First-principles data

[harmonic transition-state theory on rev-vdW-DF2] the reaction MoO2(acac)2* → MoO2(CH3C(O)CHC(CH2)O)(acac)* + H* on Mo(111), acac: acetylacetonate (remark: this method missed its lab check on barriers): log10 of the rate constant of the forward reaction in s⁻¹ at 200 °C = 10.7, log10 of the rate constant of the forward reaction in s⁻¹ at 300 °C = 11.1, log10 of the rate constant of the forward reaction in s⁻¹ at 400 °C = 11.4, log10(k_rev/s⁻¹) at 300 °C, per site at unit coverages = -0.4, log10 of the fraction of gas-phase collisions with the surface that lead to reaction at 300 °C = 0.0
[harmonic transition-state theory on r²SCAN+rVV10//rev-vdW-DF2] reaction Ni(CH2CHCH2)(Cp)* → Ni(cyclo[CCHCHCHCH])(CH2CHCH2)* + H* on Si-terminated NiSi2(111) precovered with 5.2 H per nm², lateral cell area: 1.15 nm² (remark: the same calculation in rev-vdW-DF2 missed its lab check on clean surfaces' barriers; DFT didn't follow the whole path; may be too fast, as any rise to the separated fragments isn't counted): log10 of the rate constant of the forward reaction in s⁻¹ at 200 °C = 5.0, log10 of the rate constant of the forward reaction in s⁻¹ at 300 °C = 6.5, log10 of the rate constant of the forward reaction in s⁻¹ at 400 °C = 7.6, base-10 logarithm of the reaction probability per incident gas molecule at 300 °C, if not blocked by the layer = 0.0
[harmonic transition-state theory on RPBE//rev-vdW-DF2] the reaction MoCl3* → MoCl2* + Cl* on Si-terminated Mo3Si(110) precovered with 17.7 Si per nm², 1.35 nm² cell (remark: the surface itself rearranges; an adsorbed state may be short-lived; the search may have missed a lower arrangement of the layer): log10 of the rate constant of the forward reaction in s⁻¹ at 200 °C = 12.0, log10 of the rate constant of the forward reaction in s⁻¹ at 300 °C = 12.1, log10 of the rate constant of the forward reaction in s⁻¹ at 400 °C = 12.1, log10(k_rev/s⁻¹) at 300 °C, per site at unit coverages = 5.6
[harmonic transition-state theory on rev-vdW-DF2] reaction CO* → C* + O* on Si-terminated ZrSi2(021) (axes c < a < b) (remark: this method missed its lab check on barriers): log10 of the rate constant of the forward reaction in s⁻¹ at 200 °C = 2.7, log10 of the rate constant of the forward reaction in s⁻¹ at 300 °C = 4.3, log10 of the rate constant of the forward reaction in s⁻¹ at 400 °C = 5.4, log10(k_rev/s⁻¹) at 300 °C, per site at unit coverages = -10.5, log10 of the fraction of gas-phase collisions with the surface that lead to reaction at 300 °C = -1.9
[harmonic transition-state theory on rev-vdW-DF2] elementary step CH2C(ads) → CH2(ads) + C(ads) on tetragonal MoSi2(112) with Si termination (remark: this method missed its lab check on barriers; the surface itself rearranges; the saddle has no imaginary mode on a rigid slab): log10 of the rate constant of the forward reaction in s⁻¹ at 200 °C = -0.6, log10 of the rate constant of the forward reaction in s⁻¹ at 300 °C = 1.8, log10 of the rate constant of the forward reaction in s⁻¹ at 400 °C = 3.5, log10(k_rev/s⁻¹) at 300 °C, per site at unit coverages = 8.7
[harmonic transition-state theory on optB88-vdW//rev-vdW-DF2] reaction Rh(Cp)* + H* → Rh* + CpH* on Rh(211) (remark: the same calculation in rev-vdW-DF2 missed its lab check on barriers; an adsorbate's ring lies on the surface, and has nearly left its metal; only an estimate, as no saddle converged): log₁₀(k1/s⁻¹), forward step, per site with θ = 1 for each adsorbed reactant, T = 200 °C = 3.4, log₁₀(k1/s⁻¹), forward step, per site with θ = 1 for each adsorbed reactant, T = 300 °C = 5.0, log₁₀(k1/s⁻¹), forward step, per site with θ = 1 for each adsorbed reactant, T = 400 °C = 6.2
[harmonic transition-state theory on rev-vdW-DF2] dissociation of adsorbed cyclo[C(CH2CH3)(SiI2)CHCHCHCH] into adsorbed EtCp and adsorbed SiI2 on Ni/Si-terminated NiSi(010), with axes b < a < c (remark: this method missed its lab check on barriers; a lower path, on which other bonds change too, may exist; only an estimate, as no saddle converged): log10 of the rate constant of the forward reaction in s⁻¹ at 200 °C = 1.0, log10 of the rate constant of the forward reaction in s⁻¹ at 300 °C = 3.3, log10 of the rate constant of the forward reaction in s⁻¹ at 400 °C = 4.9, log10(k_rev/s⁻¹) at 300 °C, per site at unit coverages = -0.9
[harmonic transition-state theory on optB88-vdW//rev-vdW-DF2] surface step NH3* + F* → NH2* + HF* on the Al/Cu-terminated (101) surface of θ-CuAl2 (remark: the same calculation in rev-vdW-DF2 missed its lab check on barriers; a lower minimum lies just before the saddle): log₁₀(k1/s⁻¹), forward step, per site with θ = 1 for each adsorbed reactant, T = 200 °C = -1.3, log₁₀(k1/s⁻¹), forward step, per site with θ = 1 for each adsorbed reactant, T = 300 °C = 1.1, log₁₀(k1/s⁻¹), forward step, per site with θ = 1 for each adsorbed reactant, T = 400 °C = 2.8